Simulation summary

CdTaNbO₆ in Cm, #8 was studied in PBEsol, where its average high-frequency dielectric constant equals 4.699 and its directionally averaged long-wavelength refractive index equals 2.168.
A neutral tellurium monovacancy in In₂STe₂ in Fdd2, #43 (30-atom cell) was studied in HSE06, where its average nearest-neighbor outward relaxation at the defect site equals 0.015 angstrom and its greatest distance moved by any host atom equals 1.499 angstrom.
Within HSE06, the (1 1 0) GaGe₂Bi surface in I-42d, #122 (6.4 Å film) (remark: doubtful: it includes the strain energy of another functional's geometry) is found to have a surface energy γ of 0.60 J/m².
Within PBEsol, a neutral silicon monovacancy (site 1 of 3) in Si₆C₅Ge in P-4m2, #115 (48-atom cell) (remark: doubtful: a label or description may not fit the structure that was computed) is found to have an average nearest-neighbor outward relaxation at the defect site of 0.005 angstrom.
Within rMS-RPBEl, a two-dimensional structure of Ta₃Te₂ in I4/mmm, #139 (2 layers) is found to have a calculated band-gap energy of 0.00 eV.
A neutral phosphorus monovacancy in LiMnPO₄ in Cmcm, #63 (28-atom cell) was studied in r2SCAN (remark: not the ground state), where its average nearest-neighbor outward relaxation at the defect site equals 0.390 angstrom and its greatest distance moved by any host atom equals 1.548 angstrom.
Within r2SCAN, tin-site silicon in yuanjiangite (AuSn) (12.5% Si) is found to have a unit-cell edge length a of 4.308 angstrom, a lattice constant c of 5.586 angstrom, an average nearest-neighbor distance at the 6-coordinate dopant site of 2.644 angstrom and a ΔV_atom/V_atom of -2.898 %.
the (1 0 0) BaZn₂AsSb surface in P4/nmm, #129 (7.3 Å film) was studied in LDA, where its surface energy γ equals 0.61 J/m².
Within r²SCAN+D3(BJ), La₄H₃FCl₈ in Imm2, #44 is found to have a mean atomic volume of 23.1 Å^3/atom.
CdHg₂Zn₂Te₅ in C2, #5 was studied in PET-OMAD-S (machine-learned potential) (remark: without LO-TO splitting), where its maximum zone-center phonon frequency (no LO-TO splitting) equals 178 cm-1.
Rb₂KOCl in Cmcm, #63 was studied in optPBE-vdW, where its calculated smallest valence-to-conduction band gap at the same k-point equals 1.234 eV.
Hf₂TiCrN₄ in I-4m2, #119 was studied in PBEsol, where its density of electronic states g(E) within roughly 0.4 eV on either side of the Fermi level equals 0.444 states/eV per atom, its spin polarisation near the Fermi level equals 15.99 % and its maximum spin magnetic moment on a single atom equals 2.288 Bohr magnetons.
Pb3ZnSSe3 in Amm2 was studied in PET-OMAD-S (machine-learned potential), where its E_f equals -0.48 eV atom⁻¹.
Within SevenNet-l3i5 (machine-learned potential), Ba4Hf2ZrTiS12 in I4mm is found to have a largest normal-mode wavenumber at the simulation cell's Brillouin-zone center of 460.1 cm-1.
Within r2SCAN, the (010) surface of AgGeSiP3 in Cm (7.5 Å film) is found to have an ionization potential (IP) of 5.41 eV.
Within r2SCAN, MgCdCoAs₂O₈ in P1, #1 (remark: doubtful: it includes the strain energy of another functional's geometry) is found to have an E_f of -1.66 eV atom⁻¹.
Within PBEsol, the (1 1 0) FeCo₅ surface in P4/mmm, #123 (6.9 Å film) is found to have a WF of 4.73 eV.
Within r2SCAN, a neutral arsenic monovacancy in CsH₆AsC₂Se₂ in C2/c, #15 (48-atom cell) is found to have a net spin magnetization integrated over the cell of 1 Bohr magnetons and a maximum spin magnetic moment on a single atom of 0.201 Bohr magnetons.
A neutral copper monovacancy in Co₇Cu in Fm-3m, #225 (32-atom cell) was studied in r2SCAN, where its average nearest-neighbor outward relaxation at the defect site equals -0.045 angstrom and its greatest distance moved by any host atom equals 0.045 angstrom.
Within PET-OMAD-S (machine-learned potential), neutral scandium on the platinum site (site 1 of 3) in La₂ScPt₄Al₃ in P-4m2, #115 (30-atom cell, from the pure elements) is found to have a formation energy E_f of 1.51 eV.
Within PBEsol, carbon-site nitrogen in Y₂MnAuC in P4/mmm, #123 (1 in 6) is found to have a substitutional energy of -2.45 eV.
Ti₂Pt₂SeS₃Te₄ in P1, #1 was studied in HSE06, where its calculated band-gap energy equals 0.00 eV.
the (1 0 0) LaNiAgSi₂ surface in P4/nmm, #129 (6.3 Å film) was studied in r2SCAN, where its nearest-neighbor distance averaged over all atoms equals 2.507 angstrom, its height difference between the highest and lowest nuclei in the film equals 4.219 angstrom and its shortest nearest-neighbor distance equals 2.258 angstrom.
Within HISS, the (0 1 0) Cs₂BaSn₂S₄ surface in C2/m, #12 (6.2 Å film) is found to have an ionization potential (IP) of 4.80 eV.